According to DFT (LDA), KNaGa3 (I4/mmm) has a bulk modulus of 32 GPa. At the DFT (PBEsol) level, RuVO4(100) surface (Cmmm) (13.0 Å film) shows a work function of 5.32 eV. At the r2SCAN+rVV10 level, a sheet of BN (P-6m2) (3 layers) shows a cleavage energy of 0.41 J/m2. At the DFT (r2SCAN) level, TlInBi2(100) surface (Pmma) (4.8 Å film) shows a calculated band gap of 0.00 eV.